HSE06 hybrid DFT gives an atomically thin sheet of CoCl<sub>2</sub> an ionization potential of 8.15 eV.

GGA-PBEsol gives an atomically thin sheet of MoSeTe (remark: doubtful) an ionization potential of 5.54 eV.

GGA-PBEsol gives an atomically thin sheet of In<sub>4</sub>SSe<sub>5</sub> an ionization potential of 6.16 eV.

PW91 gives an atomically thin sheet of GaS an ionization potential of 6.32 eV.

HSE06 hybrid DFT predicts that an atomically thin sheet of PbSnO<sub>2</sub> (uniaxially strained by -1.5% along a shortest lattice vector) (remark: doubtful) has an ionization potential of 6.33 eV.

GGA-PBE gives a sheet of ScSbTe2Se (remark: doubtful) an ionization potential of 5.76 eV.

r2SCAN meta-GGA gives an atomically thin sheet of Sn<sub>2</sub>SSe (constrained to the Ge<sub>2</sub>SSe lattice) an ionization potential of 4.40 eV.

GGA-PBEsol gives an atomically thin sheet of Bi<sub>2</sub>Sb<sub>2</sub>SeTe<sub>5</sub> an ionization potential of 5.17 eV.